Compound & Space group & Case & Theory & Remark & Result & expt. \\
\hline
rock-salt ZrN & Fm3̄m & - & RPBE & - & density of states within about 0.2 eV of the Fermi energy 0.344 states/eV per atom; average band velocity magnitude at E_F 9.942 10⁵ m/s; Hill shear modulus 141.7 GPa; Young's modulus E in the Hill approximation 354.8 GPa; elastic stiffness constant C11 498.9 GPa; elastic stiffness constant C12 108.3 GPa & shear modulus = 153 GPa (rock salt, average shear modulus), Young's modulus = 510 GPa (fcc), C11 = 471 GPa (rock salt), C12 = 88 GPa (rock salt) \\
FeNiB2 & Amm2 & -0.5% biaxial strain in the (001) plane & PBEsol & - & density of states within about 0.2 eV of the Fermi energy 0.454 states/eV per atom; average band velocity magnitude at E_F 3.028 10⁵ m/s; spin polarization P close to the Fermi level 5.77 %; maximum local spin moment 0.934 μ_B; E(ε) − E(0) 0.634 meV atom⁻¹; average in-plane stress (σ_xx + σ_yy)/2 (tensile > 0) -2.592 GPa & - \\
WMoCo₂ & Cmmm & - & LDA & - & density of states within about 0.2 eV of the Fermi energy 0.599 states/eV per atom; average band velocity magnitude at E_F 4.904 10⁵ m/s & - \\
Cs₃Rb & Fm3̄m & +1% (111) biaxial strain & PBEsol & - & density of states within about 0.2 eV of the Fermi energy 1.074 states/eV per atom; average band velocity magnitude at E_F 4.486 10⁵ m/s; E(ε) − E(0) 0.341 meV atom⁻¹; average in-plane stress (σ_xx + σ_yy)/2 (tensile > 0) 0.051 GPa & - \\
ZrHf₂Nb₂N₅ & Imm2 & constrained to the ZrTi₂Nb₂N₅ lattice & PBE & - & density of states within about 0.2 eV of the Fermi energy 0.363 states/eV per atom & - \\
TaSi₄C₅ & P3m1 & -0.75% (0001) biaxial strain & rev-vdW-DF2 & - & density of states within about 0.2 eV of the Fermi energy 0.292 states/eV per atom & - \\
MnFePtNi & Pmmm & -1.5% (010) biaxial strain & PBEsol & not the ground state & density of states within about 0.2 eV of the Fermi energy 1.109 states/eV per atom; spin polarization P close to the Fermi level 25.51 %; maximum local spin moment 2.593 μ_B; E(ε) − E(0) 5.434 meV atom⁻¹; average in-plane stress (σ_xx + σ_yy)/2 (tensile > 0) -5.071 GPa & - \\
Ni & Fm3̄m & - & PBE & - & density of states within about 0.2 eV of the Fermi energy 1.708 states/eV per atom; average band velocity magnitude at E_F 2.749 10⁵ m/s; spin polarization P close to the Fermi level -79.62 %; Hill shear modulus 93.30 GPa; Young's modulus E in the Hill approximation 241.7 GPa; elastic stiffness constant C11 274.1 GPa & shear modulus = 78 GPa (fcc), Young's modulus = 210 GPa (298 K), C11 = 250 GPa (298 K) \\
L12 AuCu3 & Pm-3m & - & LAK & - & density of states within about 0.2 eV of the Fermi energy 0.276 states/eV per atom; average band velocity magnitude at E_F 9.051 10⁵ m/s & - \\
HfSiS & P4/nmm & constrained to the HfSiSe lattice & LDA & doubtful & density of states within about 0.2 eV of the Fermi energy 0.135 states/eV per atom & - \\
Co₂PtNiSi₄ & Pm & under 6 GPa & PBEsol & - & density of states within about 0.2 eV of the Fermi energy 0.291 states/eV per atom & - \\
Zr₃NbN₄ & Cmmm & strained +3.38% in shear between [001] and [010] & r2SCAN & - & density of states within about 0.2 eV of the Fermi energy 0.367 states/eV per atom & - \\
LiZr₂S₄ & C2/m & - & PBEsol & - & density of states within about 0.2 eV of the Fermi energy 0.316 states/eV per atom & - \\
MoNbSe₄ & P6̄m2 & - & vdW-DF-cx & - & density of states within about 0.2 eV of the Fermi energy 0.469 states/eV per atom & - \\
RuNiGaAl & P4mm & -2% (001) biaxial strain & PBEsol & - & density of states within about 0.2 eV of the Fermi energy 0.357 states/eV per atom; average band velocity magnitude at E_F 5.286 10⁵ m/s; E(ε) − E(0) 10.09 meV atom⁻¹; average in-plane stress (σ_xx + σ_yy)/2 (tensile > 0) -6.456 GPa & - \\
LiPtIn₂ & Fm3̄m & - & vdW-DF & - & density of states within about 0.2 eV of the Fermi energy 0.259 states/eV per atom; average band velocity magnitude at E_F 10.68 10⁵ m/s; Hill shear modulus 20.75 GPa; Young's modulus E in the Hill approximation 56.39 GPa; elastic stiffness constant C11 77.55 GPa; elastic stiffness constant C12 61.10 GPa & - \\
TaGe & P6₃/mmc & - & LDA & - & density of states within about 0.2 eV of the Fermi energy 0.849 states/eV per atom; average band velocity magnitude at E_F 4.042 10⁵ m/s & - \\
Ti₂S₂SeTe & P3m1 & - & vdW-DF-cx & - & density of states within about 0.2 eV of the Fermi energy 0.369 states/eV per atom & - \\
Ni₄AgCuSb₂ & Pm & - & AM05 & - & density of states within about 0.2 eV of the Fermi energy 0.596 states/eV per atom & - \\
GeTiCSn & Pmm2 & - & PBE & - & density of states within about 0.2 eV of the Fermi energy 0.627 states/eV per atom; average band velocity magnitude at E_F 3.787 10⁵ m/s & - \\
CoNi3Ge2Si2 & Pm & - & PBE & - & density of states within about 0.2 eV of the Fermi energy 0.281 states/eV per atom & - \\
1T-TaSe2 & P-3m1 & at 2 GPa & LDA & - & density of states within about 0.2 eV of the Fermi energy 0.455 states/eV per atom; average band velocity magnitude at E_F 6.218 10⁵ m/s & - \\
TiSnSe₄ & - & 2D sheet, ε_biax = +1.5% in plane & PW91 & doubtful & density of states within about 0.2 eV of the Fermi energy 0.238 states/eV per atom & - \\
CoCu2Al2 & R3m & +2% biaxial strain in the (0001) plane & LDA (VWN) & - & density of states within about 0.2 eV of the Fermi energy 0.680 states/eV per atom; spin polarization P close to the Fermi level -34.92 %; maximum local spin moment 0.871 μ_B & - \\
Ca₂GaPb & Amm2 & - & PBEsol & - & density of states within about 0.2 eV of the Fermi energy 0.334 states/eV per atom; average band velocity magnitude at E_F 4.356 10⁵ m/s & - \\
AgAu₂ & Immm & -1.5% (001) biaxial strain & TPSS & - & density of states within about 0.2 eV of the Fermi energy 0.262 states/eV per atom; average band velocity magnitude at E_F 12.29 10⁵ m/s & - \\
cubic fluorite SnO₂ & - & - & PBE & doubtful & density of states within about 0.2 eV of the Fermi energy 0.014 states/eV per atom & - \\
D022 TaAl3 & I4/mmm & +1% uniaxial strain along [001] & vdW-DF-C09 & - & density of states within about 0.2 eV of the Fermi energy 0.158 states/eV per atom; average band velocity magnitude at E_F 3.470 10⁵ m/s; E(ε) − E(0) 1.305 meV atom⁻¹; σ_uniaxial (tensile > 0) 2.620 GPa & - \\
InNaO & P4/mmm & +2.4% (001) biaxial strain & PBE+rVV10L & - & density of states within about 0.2 eV of the Fermi energy 0.224 states/eV per atom; average band velocity magnitude at E_F 5.305 10⁵ m/s; E(ε) − E(0) 4.663 meV atom⁻¹; average in-plane stress (σ_xx + σ_yy)/2 (tensile > 0) 1.810 GPa & - \\
rock-salt TiN & - & - & LDA & - & density of states within about 0.2 eV of the Fermi energy 0.391 states/eV per atom; average band velocity magnitude at E_F 7.482 10⁵ m/s; Hill shear modulus 213.4 GPa; Young's modulus E in the Hill approximation 523.9 GPa; elastic stiffness constant C11 693.6 GPa; elastic stiffness constant C12 134.1 GPa & shear modulus = 176.2 GPa, Young's modulus = 450 GPa (298 K), C11 = 625 GPa (cubic), C12 = 165 GPa (cubic) \\
Hg₂GaBC₂ & P6̄m2 & - & PBEsol & - & density of states within about 0.2 eV of the Fermi energy 0.427 states/eV per atom & - \\
Pt₃Cd₃Ga₂ & Pmm2 & +1.6% strain along the [001] axis, no transverse cell relaxation & rev-vdW-DF2 & - & density of states within about 0.2 eV of the Fermi energy 0.337 states/eV per atom & - \\